HSE06-D3(BJ)//r²SCAN+rVV10 with a ωB97M-V cluster correction run on α-cristobalite SiO₂(101) with 4.9 Si-CH₃ per nm², etch step (*O)3Si(CH3) + HCl(g) → (*O)2SiCl(CH3) + *OH (HCl breaking the Si-O back bond), 1.63 nm² supercell (remark: r2SCAN+rVV10 missed its lab check on barriers) finished: activation barrier (from the adsorbed state) = 1.63 eV, transition-state energy (relative to the separated reactants) = 1.30 eV, reverse barrier = 0.61 eV